Calculated properties

Q: What does r²SCAN give for the CoNi2Cu(110) surface (P4/mmm, no. 123) (thickness t = 3.5 Å)?
A: The work function is 4.80 eV.

Task: estimate the r2SCAN+SOC result for Au substituting for Rh in TiRh3 (Pm-3m) (1 in 24).
Answer: substitution energy 0.17 eV

Task: estimate the r2SCAN+D3(BJ) result for the neutral V_S defect (site 3 of 5) in Mo4S5SeTe2 (Pm, no. 6) (supercell of 24 atoms) (remark: doubtful).
Answer: net spin moment of the cell 0.125 μB and largest spin moment on one atom 0.097 μB

Task: estimate the optPBE-vdW result for the neutral Cu_i defect in ZrCuGa (P-6m2, no. 187) (supercell of 36 atoms).
Answer: density of states within about 0.4 eV of the Fermi level 0.475 states/eV per atom